Crystal, Case, Theory, Remark, Closest approach of the molecule's Zr to any inhibitor H atom [Å], "Vertical position of the precursor's Zr atom relative to the topmost non-hydrogen atom of the unperturbed layer, positive above [Å]", Adsorbate net charge from Bader analysis [e]
bare TiN(100), "tetrakis(dimethylamido)zirconium adsorbed on a full inhibitor layer of acetylacetone (enol) (bound by Hacac → C5H7O2* + ½ H2; 3.4 per nm²), 1.78 nm² cell", r2SCAN+rVV10, its electronic state is in doubt, 3.28, 3.8, 0.01